formula  space group  system  method  D(E) averaged from about 0.2 eV below to about 0.2 eV above E$_{F}$ [states/eV per atom]  elastic strain energy [meV atom⁻¹]  uniaxial stress (tension positive) [GPa]
arsenic  Cmce  uniaxially strained by +1.5% along [001]  PBE+D3(BJ)  0.073  0.368  0.386